RPBE on rescaled PBEsol geometries gives the (4 3 $\bar{1}$)-oriented surface of molybdenum disilicide (C11b structure, unreconstructed, vicinal to (110), lowest-energy edge termination in PBEsol at midway chemical potentials, whose least coordinated atom is Si with 5 neighbours, stoichiometric) (remark: not checked against measurements) a surface energy of 2.09 J m-2.
r²SCAN gives an O atom (bonded to 1 In and 2 Ga; 3.53 Å from the defect) at an O vacancy holding two H (charge 0; as two H on metals; the missing O was bonded to 1 Ga and 3 Zn; nearest metals Ga at 1.8 Å, Zn at 2.0 Å, Zn at 2.2 Å, Zn at 2.2 Å and Ga at 3.0 Å) in amorphous InGaZnO_x (In/Ga/Zn molar ratio 1/3/2) (remark: such values missed their lab check; a learned potential made the glass) a NQCC C_Q for ¹⁷O of 5.48 MHz and an asymmetry η$_Q$ of the quadrupole coupling tensor of 0.31.
r²SCAN+rVV10 predicts that the band of the O-H stretch of OH bonded to Si (one mode per cell) at the reacting site after the step O-H* + SiMe3Cl → O-SiMe2Cl* + CH4 on (101) surface of α-cristobalite SiO$_2$ with 4.9 Q³ silanols/nm² (cell area 1.6 nm²) (remark: the product may have lower forms) has a mean length of the bonds involved in the stretch of 0.964 Å and a Cartesian interatomic force constant along the bond of 49.0 eV/Å².
harmonic transition-state theory on rev-vdW-DF2 predicts that IrO(CH$_2$CHCHCH$_2$)(a) → Ir(CH$_2$CHCHCH$_2$)(a) + O(a) on the Ir(111) facet (remark: this method missed its lab check on barriers) has a 200 °C forward rate constant, log10(k/s⁻¹) of 8.1, a 300 °C forward rate constant, log10(k/s⁻¹) of 9.0, a 400 °C forward rate constant, log10(k/s⁻¹) of 9.7 and a lg(k$_{rev}$/s⁻¹) at 300 °C, site-normalised, unit coverages of 8.3.
r²SCAN+rVV10 gives the reaction Si-CH3 + H2 → Si-H + CH4 of one molecule with one Si-CH3 bond in a-SiC:H (42 at.% H, Si$_{40}$C$_{44}$H$_{60}$) (at one 1.89 Å bond picked for a low transition state, with the attacked Si bonded to 3 C and 1 Si, and the leaving C to 3 H and 1 Si at angles of 107°, 107° and 119° to the bond) (remark: the glass is a bond-switching model) a theoretical zone-centre energy gap of the cell prior to the molecule's arrival of 3.24 eV, a theoretical reactant-state energy gap of the cell at the Gamma point (molecule alongside) of 3.23 eV, a theoretical zone-center band gap of the transition-state supercell of 2.75 eV and a theoretical E$_g$(Γ) of the product cell of 3.21 eV.
HSE gives the V$_\text{O}$–Sn$_\text{Hf}$ center in monoclinic hafnium oxide (charge +1, spin 1/2, on the O site with 3 Hf at a mean 2.08 Å, about C1 symmetry, nucleus: O with 4 Hf at 2.10 to 2.34 Å, 4.15 Å from the atom with the most spin) (remark: this charge is never the stable one) a ¹⁷O HFC principal value A$_{ii}$ (lowest in magnitude) of -5.68 MHz, a ¹⁷O A-tensor eigenvalue of intermediate magnitude of -5.73 MHz, a principal component of A(¹⁷O) with the largest absolute value of -12.3 MHz and a core-polarization contribution to the ¹⁷O isotropic hyperfine coupling constant of 1.55 MHz.
r²SCAN predicts that an O atom (bonded to 2 In and 1 Ga; 3.58 Å from the defect) at interstitial H (charge -1; as a hydroxyl; nearest metals Zn at 2.2 Å, In at 2.4 Å, In at 2.6 Å, Ga at 2.7 Å and Zn at 3.2 Å) in amorphous In-Ga-Zn oxide (In:Ga:Zn = 4:1:1) (remark: not checked against measurements; a learned potential made the glass; the structure isn't a minimum in HSE06; metals trap two of the electrons, and in HSE06 such forms are almost never as stable as charge +1; includes a lasting rearrangement of the glass; without the cell's charged background, about 0.2 eV higher per unit of positive charge; with the core hole its sign may differ) has an initial-state O 1s binding energy relative to the average for oxygen in the defect-free film of -0.05 eV and an initial-state chemical shift of the O 1s XPS binding energy from the same atom's defect-free value of -0.12 eV.
r²SCAN predicts that an O atom (bonded to 3 In and 1 Zn; 3.45 Å from the defect) at interstitial H (charge -1; as a hydroxyl; nearest metals In at 2.6 Å, In at 2.8 Å, Zn at 2.8 Å, In at 2.9 Å and Zn at 3.0 Å) in amorphous InGaZnO_x (In/Ga/Zn molar ratio 4/2/3) (remark: such values missed their lab check; a learned potential made the glass; it may ionize in a larger cell; metals trap two of the electrons, and in HSE06 such forms are almost never as stable as charge +1) has a NQCC C_Q for ¹⁷O of -1.75 MHz and an asymmetry η$_Q$ of the quadrupole coupling tensor of 0.56.